Simulation summary

Ti₃AtCl₇ (P1) by r2SCAN+U+rVV10 => formation energy per atom -1.72 eV/atom
Nb₂O₂(SO₄)₃ (Pna2₁), substitutional Cl on the O site (Cl(O)), Wyckoff position 4a (0.12, 0.65, 0.23) by r2SCAN with HSE06 band edges => classical hole capture barrier from the configuration coordinate diagram (initial charge 0) 2.36 eV